HSE06 on r2SCAN+rVV10 geometries gives h-BN-like ZnO with 41.7% Ca substitution on the cation sublattice, layers constrained to be planar (stress-free, Zn₂₈Ca₂₀O₄₈ SQS supercell, one configuration) (remark: this method missed its lab check) a calculated electronic band gap (counting any defect levels) of 3.3 eV. HSE06 on r2SCAN+rVV10 geometries predicts that La,Gd-codoped t-Hf₀.₅Zr₀.₅O₂ (P42/nmc) with 6.25% La and 6.25% Gd on the cation sublattice and 3.12% of O sites vacant for charge compensation (stress-free, Hf₁₄Zr₁₄La₂Gd₂O₆₂ SQS supercell, one configuration) (remark: not checked against measurements; 4f levels left out) has a calculated electronic band gap (counting any defect levels) of 5.6 eV. PBEsol predicts that aluminum and gadolinium co-doped monoclinic HfO₂ (P21/c) on 6.25% and 6.25% of cation sites respectively, with 3.12% of O sites vacant for charge compensation (stress-free, Hf₂₈Al₂Gd₂O₆₂ SQS supercell, one configuration) (remark: not checked against measurements; 4f levels left out) has a calculated electronic band gap (counting any defect levels) of 3.8 eV. optB86b-vdW gives WS₂, 6 layers, AbA CaC AbA BcB AbA BcB stacking (stacking sequence read from the bottom up, capital letters denote anions) (remark: not checked against measurements) a calculated electronic band gap of 1.1 eV. HSE06 on r2SCAN+rVV10 geometries predicts that AlN (wurtzite), Mg content 8.33% and Ge content 8.33% of cation sites (no applied stress, one quasirandom Al₄₀Mg₄Ge₄N₄₈ supercell, single-domain homogeneous reversal by way of the h-BN-type structure) has a calculated electronic band gap (at the transition state) of 3.6 eV. HSE06 on r2SCAN+rVV10 geometries gives polar orthorhombic ZrO₂ (space group 29) with cation-site Be at 3.12% and compensating O vacancies on 1.56% of the O sublattice ((111) film, -2% epitaxial strain, one Zr₃₁BeO₆₃ SQS supercell) (remark: not checked against measurements) a calculated electronic band gap (counting any defect levels) of 5.1 eV. HSE06 on r2SCAN+rVV10 geometries gives Ba-doped tetragonal (P42/nmc) Hf₀.₅Zr₀.₅O₂ with Ba on 3.12% of cation sites and compensating vacancies on 1.56% of O sites (-2% biaxial strain relative to the polar phase's (111) plane, lowest-energy orientation for this phase, one Zr₁₆Hf₁₅BaO₆₃ SQS cell) (remark: not checked against measurements; the tetragonal cell is distorted, and is tetragonal only on average) a calculated electronic band gap (counting any defect levels) of 5.6 eV. HSE06 on r2SCAN+rVV10 geometries gives HfO₂ + 6.25 at.% La (cation basis), orthorhombic Pbca, antipolar, with 1.56% of O sites empty to balance the dopant charge (-2% biaxial strain relative to the polar phase's (001) plane, lowest-energy orientation for this phase, one Hf₃₀La₂O₆₃ SQS cell) (remark: not checked against measurements) a calculated electronic band gap (counting any defect levels) of 5.2 eV. HSE06 gives monoclinic (P21/c) HfO2 with La on 12.5% of the cation sites, Si on 6.25% of the cation sites and compensating vacancies on 3.12% of the O sites (stress-free, one quasi-random Hf26La4Si2O62 cell) (remark: not checked against measurements; the monoclinic phase is strongly distorted; a more distorted form of the stress-free monoclinic phase is lower) a calculated electronic band gap (counting any defect levels) of 5.5 eV. r2SCAN+rVV10 predicts that the antipolar Pbca phase of ZrO₂ with 3.12% cation-site Sc and 1.56% anion-site Cl substitution (stress-free, Zr₃₁ScO₆₃Cl SQS supercell, one configuration) (remark: not checked against measurements) has a calculated electronic band gap (counting any defect levels) of 4.3 eV. HSE06 on r2SCAN+rVV10 geometries gives polar orthorhombic Hf₀.₅Zr₀.₅O₂ (space group 29) with cation-site Er at 6.25% and compensating O vacancies on 1.56% of the O sublattice (0% biaxially strained (001) film, disorder represented by a single Hf₁₅Zr₁₅Er₂O₆₃ SQS, concerted polarization flip, polar and spacer layers exchanging roles) (remark: 4f levels left out) a calculated electronic band gap (at the transition state) of 5.2 eV. HSE06 on r2SCAN+rVV10 geometries gives N-substituted o-Hf₀.₅Zr₀.₅O₂ (Pca2₁, polar) with N on 3.12% of anion sites and compensating vacancies on 1.56% of O sites (uniform cation-plane-crossing switching path through Pbcm (oxygen crosses), (111) film, ε_biax = -2%, one quasirandom Hf₁₆Zr₁₆O₆₁N₂ cell) a calculated electronic band gap (at the transition state) of 4.1 eV. r2SCAN+rVV10 predicts that t-phase (P42/nmc) ZrO₂ with Mg dopants on 3.12% of cation sites and both compensating (1.56%) and uncompensated (3.12%) vacancies on the O sublattice (stress-free, Zr₃₁MgO₆₁ SQS supercell, one configuration) (remark: not checked against measurements) has a calculated electronic band gap (counting any defect levels) of 1.1 eV. r²SCAN gives zinc blende Zn0.67Mg0.33O with uncompensated vacancies on 4.17% of the O sites (stress-free, Zn₃₂Mg₁₆O₄₆ SQS supercell, one configuration) (remark: the same calculation in HSE06 missed its lab check) a calculated electronic band gap (counting any defect levels) of 1.9 eV. PBEsol predicts that Gd,Ti-codoped t-Hf₀.₅Zr₀.₅O₂ (P42/nmc) with 6.25% Gd and 3.12% Ti on the cation sublattice and 1.56% of O sites vacant for charge compensation (stress-free, Zr₁₅Hf₁₄Gd₂TiO₆₃ SQS supercell, one configuration) (remark: not checked against measurements; 4f levels left out) has a calculated electronic band gap (counting any defect levels) of 3.6 eV. r²SCAN predicts that rock salt GaN with Be on 12.5% of the cation sites and Si on 12.5% of the cation sites (stress-free, one quasi-random Ga36Be6Si6N48 cell) (remark: the same calculation in HSE06 missed its lab check) has a calculated electronic band gap (counting any defect levels) of 1.8 eV. DD-PBE0 on r2SCAN+rVV10 geometries predicts that a superlattice of alternating rutile TiO₂ and SnO₂ layers in the (101) orientation (monoclinic Pc, 3:1 cation planes per period, zero-stress geometry) (remark: not checked against measurements; the rutile cell can't hold a distortion that may lower it) has a calculated electronic band gap of 3.4 eV. r²SCAN predicts that tetragonal P42/nmc HfO₂ with Gd substituting 12.5% of the cation sites and F substituting 6.25% of the anion sites (stress-free, Hf₂₈Gd₄O₆₀F₄ SQS supercell, one configuration) (remark: not checked against measurements; the tetragonal cell is distorted, and is tetragonal only on average; 4f levels left out) has a calculated electronic band gap (counting any defect levels) of 5.0 eV. HSE06 on r2SCAN+rVV10 geometries gives TiO₂:Ga,Mo (α-PbO₂ type, 2 Ga_Ti + 1 Mo_Ti per 16 f.u.) (lowest-energy configuration found, zero stress, space group P1) (remark: not checked against measurements; the α-PbO2-type cell's phonons weren't tested) a calculated electronic band gap of 3.6 eV. optB86b-vdW predicts that a Janus WSSe homobilayer with atomic sequence Se-W-S-S-W-Se and stacking sequence AbA BcB from bottom to top (strain: +2% biaxial, stacking order: bottom → top, anions: uppercase) (remark: not checked against measurements) has a calculated electronic band gap of 0.8 eV. HSE06 gives polar orthorhombic (Pca21) HfO2 with Sc on 3.12% of the cation sites and V on 3.12% of the cation sites (stress-free, one quasi-random Hf30ScVO64 cell) (remark: not checked against measurements) a calculated electronic band gap (counting any defect levels) of 3.4 eV. HSE06 on r2SCAN+rVV10 geometries gives antipolar o-Hf₀.₅Zr₀.₅O₂ (Pbca) with 12.5% of cation sites occupied by Y and 6.25% by Mo (stress-free, Hf₁₃Zr₁₃Y₄Mo₂O₆₄ SQS supercell, one configuration) (remark: not checked against measurements) a calculated electronic band gap (counting any defect levels) of 3.1 eV. HSE06 on r2SCAN+rVV10 geometries gives Sc-doped tetragonal (P42/nmc) ZrO₂ with Sc on 12.5% of cation sites and compensating vacancies on 3.12% of O sites (-2% biaxial strain relative to the polar phase's (111) plane, lowest-energy orientation for this phase, one Zr₂₈Sc₄O₆₂ SQS cell) (remark: not checked against measurements) a calculated electronic band gap (counting any defect levels) of 5.6 eV. HSE06 on r2SCAN+rVV10 geometries gives AlN (wurtzite), In content 8.33% and La content 8.33% of cation sites (cell relaxed to zero stress, single Al₄₀In₄La₄N₄₈ SQS, lowest-energy polarization inversion path found with no imposed uniformity, 48 f.u.) a calculated electronic band gap (at the transition state) of 3.5 eV.